Computed values

crystal  space group  case  method  workfunction [eV]
YZrMn2C2  P-4m2  (113) surface  r2SCAN+rVV10  3.1
Al6CuPd3Fe2  Immm, orthorhombic  (123) face  r²SCAN  4.8
Na6Cd2O2(O2)3  R3m  (11-20) surface  r2SCAN+rVV10  3.4
BiAs  C2/m, monoclinic  (100) face  r2SCAN+rVV10  4.1
Rh3Zr2Si4  Cmce, orthorhombic  (101) face  r²SCAN  4.4
CoW2Ti  Fm-3m, cubic  (210) face  GGA-PBEsol  4.3
B2 CoFe  -  (210) face  r²SCAN  4.3
CoTe2  Pbca  (104) surface  r2SCAN+rVV10  4.9
AlPd2Li  I4/mmm, tetragonal  (112) face  r²SCAN  4.2
TaPtAs  Pnma  (112) surface  GGA-PBEsol  4.6
Zr3O  Cmc2_1, orthorhombic  (100) face  GGA-PBEsol  3.1
PtRh3Mn4  R-3m, rhombohedral  (0001) face  r²SCAN  4.3
NbV2Mn6  Fmmm  (001) surface  r²SCAN  3.9
Rh2FeSb  I4/mmm  (114) surface  r²SCAN  4.3
Ga4Mg7  P-6m2, hexagonal  (11-20) face  r²SCAN  3.8
GaTh2As  I4_1/amd, tetragonal  (100) face  r2SCAN+rVV10  3.7
SnNbTi2  P4_2/mmc, tetragonal  (212) face  r²SCAN  3.9
Ti5Si2C3  R-3m, rhombohedral  (01-18) face  r²SCAN  3.4
BeMn3Nb2  P6_3/mmc, hexagonal  (11-22) face  r²SCAN  4.0
Co2BaN2  I4/mcm, tetragonal  (001) face  r²SCAN  1.5
AlW3  Pm-3n, cubic  (310) face  r²SCAN  4.5
NbSn  P213  (201) surface  r²SCAN  4.3
hexagonal Cr5Si3  P63/mcm  (10-12) surface  r²SCAN  4.5
Al2YSi2  P-3m1, trigonal  (01-11) face  r²SCAN  3.5
Ni2CdPb  Fm-3m  (210) surface, no spin  r2SCAN+rVV10  3.9
Pb3Zr5O  P6_3/mcm, hexagonal  (11-22) face  r²SCAN  3.7
SnHgNa2  Cmcm, orthorhombic  (100) face  r²SCAN  2.7
Ir3B  R-3c  (10-11) surface  r²SCAN  5.3
Mo2NiB2  P4/mbm  (210) surface, no spin  r²SCAN  4.8
VHf4C3S2  P-3m1, trigonal  (10-14) face  GGA-PBEsol  3.8
Hf5NbC6  C2/m  (10-1) surface  r²SCAN  3.8
Ba5Sb3  P6_3/mcm, hexagonal  (0001) face  r2SCAN+rVV10  1.5